Fe5Co3 (space group Cmmm, #65) by PBEsol => DOS within ~0.2 eV of E_F 0.638 states/eV per atom, spin polarization near E_F -47.46 %, maximum local spin moment 2.663 μB
ordered NbSe1.5S0.5, 2D sheet, both in-plane lattice constants changed by +1.5% by PBEsol => DOS within ~0.2 eV of E_F 0.800 states/eV per atom, strain energy E_s 5.385 meV/atom, mean normal membrane stress (tension positive) 1.888 N/m
TiCr3O6 (space group R3, #146) by PBEsol => DOS within ~0.2 eV of E_F 0.414 states/eV per atom, spin polarization near E_F -95.37 %, maximum local spin moment 2.343 μB
lutetium monosulfide (LuS) (space group P63mc, #186) by PBE+D3 => DOS within ~0.2 eV of E_F 1.505 states/eV per atom, mean Fermi velocity ⟨v_F⟩ 1.980 10⁵ m/s, energy difference ΔE vs. the rock salt (B1) structure 528.4 meV/atom
NbTi3Si2Ge2 (space group Pmmm, #47), -2% strain applied along the [001] axis by r²SCAN => DOS within ~0.2 eV of E_F 0.528 states/eV per atom, strain energy E_s 2.691 meV/atom, σ_uniaxial (tensile > 0) -2.757 GPa
Co2PtPd (space group Pmmm, #47), -0.75% (001) biaxial strain by LDA => DOS within ~0.2 eV of E_F 1.224 states/eV per atom, mean Fermi velocity ⟨v_F⟩ 3.003 10⁵ m/s, spin polarization near E_F -66.39 %, maximum local spin moment 1.762 μB
CdGa2Sb2 (space group Cmmm, #65) by PBE => DOS within ~0.2 eV of E_F 0.459 states/eV per atom
ScTiN2 (space group Pmmn, #59), in the unit cell of ScInN2 by RPBE => DOS within ~0.2 eV of E_F 0.422 states/eV per atom
TaW2SiGe5 (space group Cm, #8) by r2SCAN+SOC => DOS within ~0.2 eV of E_F 0.291 states/eV per atom
B2 NiMn (space group Pm-3m, #221) by RPBE => DOS within ~0.2 eV of E_F 0.729 states/eV per atom, mean Fermi velocity ⟨v_F⟩ 3.792 10⁵ m/s, spin polarization near E_F -50.18 %, maximum local spin moment 3.564 μB
MnP-type iron arsenide, +1.6% (001) biaxial strain by PBEsol (remark: doubtful) => DOS within ~0.2 eV of E_F 0.372 states/eV per atom, strain energy E_s 5.974 meV/atom
NbFeCoSi (space group F-43m), +3% uniaxial strain along [110] by PBEsol => DOS within ~0.2 eV of E_F 0.320 states/eV per atom, mean Fermi velocity ⟨v_F⟩ 2.493 10⁵ m/s, spin polarization near E_F 82.45 %, maximum local spin moment 1.088 μB, strain energy E_s 7.397 meV/atom, σ_uniaxial (tensile > 0) 6.707 GPa